{"compound": "amorphous arsenic-selenium-sulfur (27 at.% As, 68 at.% Se and 5 at.% S)", "method": "DFT (r2SCAN)", "remark": "a learned potential made the glass", "static dielectric constant": 10.9}
{"compound": "amorphous B61P22Ca17 oxide", "method": "DFT (r2SCAN)", "remark": "a learned potential made the glass", "static dielectric constant": 6.02}
{"compound": "non-crystalline TiO₂-La₂O₃-Nb₂O₅ (molar ratio 79.5:12:8.4)", "method": "DFT (r2SCAN)", "remark": "a learned potential made the glass", "static dielectric constant": 27.1}
{"compound": "amorphous Sn55Zn25Si20 oxide", "method": "DFT (r2SCAN)", "remark": "a learned potential made the glass", "static dielectric constant": 12.5}
{"compound": "a-Ta15.9Al9Nb6.2O68.8", "method": "DFT (r2SCAN)", "remark": "a learned potential made the glass", "static dielectric constant": 17.2}
{"compound": "a-Hf9Zr8.7Si8.1Ta6.5O67.7", "method": "DFT (r2SCAN)", "remark": "a learned potential made the glass", "static dielectric constant": 14.2}
{"compound": "amorphous Hf58La33Y9 oxide", "method": "DFT (r2SCAN)", "remark": "a learned potential made the glass", "static dielectric constant": 21.0}
{"compound": "a-Al21.6B9.6Si7.3O61.5", "method": "DFT (r2SCAN)", "remark": "a learned potential made the glass", "static dielectric constant": 6.54}
{"compound": "amorphous Ta53Ti22Nb6Te19 oxide", "method": "DFT (r2SCAN)", "remark": "a learned potential made the glass", "static dielectric constant": 20.4}
{"compound": "amorphous germanium-arsenic-tellurium (33 at.% Ge, 9 at.% As and 58 at.% Te)", "method": "DFT (r2SCAN)", "remark": "a learned potential made the glass", "static dielectric constant": 25.0}
{"compound": "a-Zr30.1Ba5.6Al4.4O34.7N25.1", "method": "DFT (r2SCAN)", "remark": "a learned potential made the glass", "static dielectric constant": 23.0}
{"compound": "a-Hf18.7Zr12.1Ba3.8O65.4", "method": "DFT (r2SCAN)", "remark": "a learned potential made the glass", "static dielectric constant": 18.5}
{"compound": "a-Si:H (64 at.% Si and 36 at.% H, density 1.860 g/cm³)", "method": "DFT (r2SCAN)", "remark": "a learned potential made the glass", "static dielectric constant": 9.68}
{"compound": "amorphous Al54Hf30Zr16 oxide", "method": "DFT (r2SCAN)", "remark": "a learned potential made the glass", "static dielectric constant": 14.2}
{"compound": "a-Si18.2P9.7B4.5O67.5", "method": "DFT (r2SCAN)", "remark": "a learned potential made the glass", "static dielectric constant": 4.31}
{"compound": "a-Si19.8Y14.4B1.8O64", "method": "DFT (r2SCAN)", "remark": "a learned potential made the glass", "static dielectric constant": 9.04}